[DFT-r2SCAN] cubic CIn2OY6 [Fm-3m], S dopant on an O site, 1/4 substitution: substitutional energy = 2.9 eV